Simulation summary

PBE+U predicts that Tl2ZnVF7 (Ima2) has a theoretical Eg sampled on the k-grid (possibly larger than the full-zone gap, set to 0 when less than 0.1 eV) of 2.33 eV. PBE+U predicts that Sr3NiTa2O9 (P-3m1) has a theoretical Eg sampled on the k-grid (possibly larger than the full-zone gap, set to 0 when less than 0.1 eV) of 3.45 eV. PBE gives Ho3Mn11C4 (Cmmm) (remark: 4f levels left out) a theoretical Eg sampled on the k-grid (possibly larger than the full-zone gap, set to 0 when less than 0.1 eV) of 0.00 eV. PBE+U gives Bi2Mn2Ga2O9 (Pbam) a theoretical Eg sampled on the k-grid (possibly larger than the full-zone gap, set to 0 when less than 0.1 eV) of 1.36 eV. PBE gives Fe4Ti4Ge5Sn2 (Fmm2) a theoretical Eg sampled on the k-grid (possibly larger than the full-zone gap, set to 0 when less than 0.1 eV) of 0.00 eV. PBE+U predicts that Pr2MnNiO6 double perovskite (remark: 4f levels left out) has a theoretical Eg sampled on the k-grid (possibly larger than the full-zone gap, set to 0 when less than 0.1 eV) of 1.67 eV. PBE+U predicts that Ca2Mn3O8 (C2/m) has a theoretical Eg sampled on the k-grid (possibly larger than the full-zone gap, set to 0 when less than 0.1 eV) of 1.52 eV. PBE+U gives KCoGe2O6 (C2/c) a theoretical Eg sampled on the k-grid (possibly larger than the full-zone gap, set to 0 when less than 0.1 eV) of 1.62 eV.